Simulation summary

crystal	symmetry	case	functional	remark	result
half-Heusler ZrNiGe	-	-	DFT-LDA	-	average electron effective mass 0.64 m_e
Mo6SiAs	Pm-3	-	PET-MAD-S 1.6 (machine-learned potential)	without LO-TO splitting	top zone-centre optical mode 312 cm-1
O1-NiO2	P-3m1	+3% shear strain between [11-20] and [0001]	HSE06+D3	without LO-TO splitting	top zone-centre optical mode 710 cm-1
Sc4Zr2Al2ON	I4/mmm	-	r²SCAN	-	elastic tensor component C33 217.2 GPa; elastic tensor component C44 65.37 GPa; ν (Hill average) 0.257; longitudinal wave speed cL in a polycrystal 7.101 km s⁻¹; transverse acoustic velocity vT in polycrystalline form 4.062 km s⁻¹; ΘD (elastic) 522.2 K